First-principles data

At the BEEF-vdW level, Au₆In₂Sn(1 0 0) surface (space group C2/m, monoclinic) (8.7 Å thin film) shows a WF of 4.61 eV.
At the r²SCAN+SOC level, Ba₂NiSbO₆ (space group I4/mmm, tetragonal) shows a D(E) averaged from about 0.4 eV below to about 0.4 eV above EF of 0.180 states/eV per atom.
At the r²SCAN+rVV10 level, a neutral S vacancy (site 3 of 4) in K2B2S7 (space group P-1) (44-atom cell) shows a calculated widest gap in the density of states around EF of 2.803 eV and a calculated E_gap (HOMO-LUMO) of 2.803 eV.
According to r²SCAN+D3(BJ)-ATM, Sc₃CF₃ (space group R3̄, rhombohedral) has a formation energy per atom of -2.74 eV/atom.
According to HISS, substitutional Cs on the Rb site in RbKPtTe₂ (space group Imm2, orthorhombic) (sublattice concentration 1/8) has a calculated widest gap in the density of states around EF of 1.954 eV and a calculated E_gap (HOMO-LUMO) of 1.954 eV.
At the SOGGA level, NbRhNi₂(0 0 1) surface (space group Pmmn, orthorhombic) (9.2 Å thin film) (remark: doubtful: it includes the strain energy of another functional's geometry) shows a surface energy σ of 2.99 J/m^2.
According to r²SCAN+D3(BJ), Mn substituting for Sb (site 1 of 3) in SbTe (space group P-3m1) (1 in 18) (remark: doubtful) has a substitution energy of -0.76 eV.
At the HSE06 level, Nb₂VCN₂ (space group P3m1, trigonal) shows a D(E) averaged from about 0.4 eV below to about 0.4 eV above EF of 0.315 states/eV per atom.
According to PBEsol+DMFT, V₅S₈ (space group C2/m, monoclinic) has a largest screened d-shell local moment in the paramagnetic phase of 2.096 μB and a largest instantaneous d-shell moment m_inst of 2.484 μB.
At the PET-OMAD-S+D3(BJ) (machine-learned potential) level, RbCdInCl₆ (space group P312, trigonal) shows a lowest optical phonon frequency at Γ (imaginary shown as negative) of 32.56 cm-1.
At the PBEsol level, W substituting for Mn in a sheet of MgMn2O8 (1 in 6) (remark: doubtful: the run may have ended in a false, metastable or unconverged electronic or spin state) shows a WF of 8.49 eV.
At the TM level, Bi substituting for Si in thortveitite (Sc2Si2O7) (space group C2/m) (1 in 8) shows a net spin magnetization integrated over the cell of 1 μB and a largest single-site spin moment (m_max) of 0.305 μB.
At the PBEsol level, the (110) surface of NbRhAu (space group I4mm) (9.5 Å film) shows a WF of 4.92 eV.
According to HSE06+D3(BJ), a sheet of Hf₂TaSe₄Te₂ (space group C2/m, monoclinic) (N = 2 layers) has a calculated E_gap of 0.00 eV.
According to BLYP, Cd substituting for Pd in Sr2PdNiAs4 (space group Pm) (1 in 4) (remark: doubtful: it includes the strain energy of another functional's geometry) has a substitution energy of 0.90 eV.
At the r2SCAN level, a neutral vacant Au site in Ba₂AuInO₄ (space group P4/mmm, tetragonal) (32-atom supercell, elemental reference states) shows a formation energy of 2.10 eV.
At the PBEsol level, a neutral vacant W site (site 4 of 4) in VW₄CN₄ (space group P3m1, trigonal) (40-atom supercell, elemental reference states) shows a formation energy of -0.65 eV.
At the HSE06 level, substitutional Ag on the Ir site in IrRhCoAl₃ (space group P4mm, tetragonal) (sublattice concentration 1/4) shows a D(E) averaged from about 0.4 eV below to about 0.4 eV above EF of 0.168 states/eV per atom, a spin polarization near the Fermi level of 19.98 %, a net spin magnetization integrated over the cell of 4.296 μB and a largest single-site spin moment (m_max) of 1.448 μB.
According to r2SCAN, Fe₅Co₄Ge(1 0 0) surface (space group C2/m, monoclinic) (11.5 Å thin film) has a WF of 4.31 eV.
According to HSEsol, a neutral Li interstitial in RbO₈ (space group P4/mmm, tetragonal) (36-atom host supercell) has a D(E) averaged from about 0.4 eV below to about 0.4 eV above EF of 0.325 states/eV per atom.
At the LDA level, CoNi₃(1 0 0) surface (space group Imm2, orthorhombic) (3.7 Å thin film) (remark: doubtful: it includes the strain energy of another functional's geometry) shows a surface energy σ of 3.48 J/m^2.
At the PBEsol level, K₂AcBiTe₄ (space group P2/m, monoclinic) shows a Hill shear modulus of 14.32 GPa, a Hill-averaged Young's modulus of 36.29 GPa, a Poisson's ratio (Voigt–Reuss–Hill average) of 0.268, a polycrystalline P-wave velocity of 2.847 km s⁻¹, a transverse wave speed cT in a polycrystalline solid of 1.604 km s⁻¹ and a θD from the mean sound velocity of 157.7 K.
At the r2SCAN level, substitutional Sc on the Ti site in Ti₃Ni₂Au₃ (space group P6̄2m, hexagonal) (sublattice concentration 1/9) shows a substitution energy of -0.68 eV.
At the LDA level, substitutional Cu on the Ga site in TlSe-type InGaTe₂ (sublattice concentration 1/8) shows a substitution energy of 1.25 eV.